DFT results

formula; space group; system; method; conduction band minimum below the vacuum level [eV]
Zn3SSeTe; #44; (100) face, 8.1 Å film; LDA; 4.1